DFT results

compound	space group	theory	result
AlInSc₄N₂	P6̄m2	r2SCAN	formation energy -1.3 eV per atom
AuNb₄B₂S	P6̄m2	r2SCAN	states at Fermi level with spin-orbit coupling 0.48 per eV per atom
Au₄PdSr₂Ge₃	P4̄m2	r2SCAN	interband ε2 (3 eV) 7.3; interband ε2 (5 eV) 6.6
Sc2Ni	Pnma	r2SCAN	electrons per atom (filled shells, Sc 3d) 1.9; band centre from the Fermi level (filled shells, Sc 3d) -1.43 eV; electrons per atom (filled shells, Ni 3d) 8.9; band centre from the Fermi level (filled shells, Ni 3d) -2.07 eV
GaPt₆Ba₂As	R3̄m	r2SCAN	electrons per atom (filled shells, Ba 5p) 6.0; band centre from the Fermi level (filled shells, Ba 5p) -13.48 eV; electrons per atom (filled shells, Pt 5d) 9.1; band centre from the Fermi level (filled shells, Pt 5d) -3.00 eV; electrons per atom (filled shells, Ga 4s) 1.2; band centre from the Fermi level (filled shells, Ga 4s) -7.48 eV
InTa7O19	P-6c2	r²SCAN shifted to the HSE06 gap	refractive index at 589 nm (across c) 2.22; refractive index at 589 nm (along c) 2.26
C₂₂H₃₂Na₂O₁₆	P1̄	HSE06	calculated band gap 4.3 eV
MnBaRb₂I₆	R3̄	r²SCAN+U+rVV10	quadrupole coupling size (Ba) 21.7 MHz; highest NQR line (Ba) 10.8 MHz; field gradient Vzz (Mn) 0.28 ×10²¹ V/m²; field gradient's asymmetry (Mn) 0.00; quadrupole coupling size (Mn) 2.23 MHz; highest NQR line (Mn) 0.669 MHz
AlAu₄La	Cmmm	r2SCAN	volume 20 Å³ per atom
Sc5Pd9Si7	P-6	r2SCAN	resistivity times mean free path along worst axis 73.5 ×10⁻¹⁶ Ω m²
EuZnB5O10	P21/c	r2SCAN	formation energy -2.6 eV per atom
SnAl₄Au₃Y₂	P4̄m2	r2SCAN	unscreened plasma energy of free electrons 4.87 eV; least unscreened plasma energy over polarisations 3.27 eV; lowest plasmon 13.99 eV; sunlight absorbed by an opaque piece 41 %; daylight through a 10 nm film 22 %; width of hyperbolic range 0.00 eV